First-principles data

Compound	Case	Theory	Remark	Initial-state contribution to the In 1s binding energy shift from the average over In atoms in the defect-free film [eV]	Defect-induced initial-state shift in the In 1s binding energy of the same atom [eV]
amorphous InGaZnO4 generated with a cooling rate of 270 K/ps	In atom (bonded to 6 O; 2.77 Å from the defect) at interstitial H (charge +1; as a hydroxyl; nearest metals Ga at 2.3 Å, Ga at 2.7 Å, Zn at 2.7 Å, In at 2.8 Å and Zn at 3.0 Å)	r2SCAN	not checked against measurements; a learned potential made the glass; without the cell's charged background, about 0.2 eV higher per unit of positive charge; with the core hole its sign may differ	0.54	0.44